First-principles data

Compound & System & Method & Remark & Force pulling the departing fragment back at t = 166.49 fs [eV/Å] & Force pulling the departing fragment back at t = 210.94 fs [eV/Å] & Force pulling the departing fragment back at t = 257.84 fs [eV/Å] & Force pulling the departing fragment back at t = 309.67 fs [eV/Å] & Force pulling the departing fragment back at t = 404.06 fs [eV/Å] & Force pulling the departing fragment back at t = 458.55 fs [eV/Å] \\
\hline
OH-covered amorphous HfO$_{2}$ (6.7 nm⁻²) whose OH was then replaced by Cl at 3.3 nm⁻² & recoil ejection of Hf from the surface, kick along the outward normal to the Hf atom, which has 5 Hf-O and 2 Hf-Cl bonds to the surface and lies 3.39 Å below the highest atom, 1.19 nm² cell at 0 K, one trajectory after a recoil of 15.57 eV, the departing fragment being the kicked atoms with any ligands that hung on them, less any that have broken away & r2SCAN molecular dynamics & may be off, as the trajectory didn't conserve energy well; a learned potential made the glass & 1.84 & 0.41 & -0.30 & 1.40 & -2.92 & -2.96 \\